Simulation summary

compound & space group & case & theory & remark & result \\
\hline
Si3C2Ge & P21 & - & DFT (r2SCAN) & - & E_form 0.12 eV/atom \\
MgZn2-type ScRu2 & - & titanium substituting for scandium, Ti doping level: 8.33% & DFT (PBE) & - & density of states within about 0.4 eV of the Fermi energy 1.028 states/eV per atom \\
Pt1 S3 Se3 Sn2 & Cm, No. 8 & 2D sheet, 2 layers thick & optB88-vdW & doubtful & valence band maximum below the vacuum level 5.94 eV \\
mercury & - & (001)-cut slab, ~8 Å thick, outermost Hg replaced by In & DFT (PBE) & - & vacuum work function 3.54 eV \\
S1 Se1 Te2 Zn4 & P-42m, No. 111 & neutral tellurium-on-sulfur antisite, supercell of 32 atoms & HSE06@PBE & - & calculated widest DOS gap near the Fermi level E_F 1.918 eV; calculated energy gap between occupied and unoccupied states 1.918 eV \\
N5 Nb2 Ta1 & Cmc2_1, No. 36 & - & DFT (PBE) & doubtful: it includes the strain energy of another functional's geometry & E_form -0.92 eV/atom \\
Be4TeSe3 & P-43m & - & PBEsol+D3 & doubtful: it includes the strain energy of another functional's geometry & mixing energy relative to BeTe and BeSe in the F-43m structure 24.93 meV atom⁻¹ \\
Si2 Ta1 Ti1 & Immm, No. 71 & (100) slab, thickness t = 3.6 Å & DFT (PBE) & - & vacuum work function 3.66 eV \\
Al3 Ga1 In2 N3 P3 & Cm, No. 8 & - & SevenNet-0 (machine-learned potential) & - & V/N 17.1 A^3/atom \\
Al6 Ta1 Ti1 & Cmmm, No. 65 & - & rSCAN & - & density of states within about 0.4 eV of the Fermi energy 0.300 states/eV per atom \\
TiNbC2 & R-3m & neutral Nb vacancy, 28-atom cell & WC & - & density of states within about 0.4 eV of the Fermi energy 0.281 states/eV per atom \\
Al1 Si1 Y1 & Cmcm, No. 63 & (100) slab, thickness t = 6.0 Å & DFT (PBE) & - & vacuum work function 3.43 eV \\
γ-TiCu & P4/nmm & (110) surface, 8.8 Å film & DFT (PBEsol) & - & γ_surf 2.29 J m-2 \\
Hf2Ti3CN4 & R-3m & B substituting for N (next to 3 Hf and 3 Ti), 25% B & DFT (LDA) & - & density of states within about 0.4 eV of the Fermi energy 0.365 states/eV per atom \\
ordered Ta0.8Nb0.2N & P-6m2, No. 187 & - & DFT (r2SCAN) & doubtful: the average over energy may be far from the value at the Fermi level itself, and can even change the other way & density of states within about 0.4 eV of the Fermi energy 0.047 states/eV per atom \\
ordered GaSb0.25As0.75 & P-43m, No. 215 & - & PET-OMat-S (machine-learned potential) & - & incompressibility 54 GPa \\